r²SCAN run on Ti₂Ge (space group P4/nmm) finished: DOS within ~0.2 eV of E_F = 0.846 states/eV per atom, direction-averaged Drude plasma frequency = 3.757 eV, intraband plasma energy for polarisation parallel to the basal plane = 4.324 eV, c-axis Drude plasma frequency = 2.228 eV, ⟨ρλ⟩ (orientational average) = 11.89 10⁻¹⁶ Ω m², resistivity–mean free path product in the basal plane = 8.999 10⁻¹⁶ Ω m²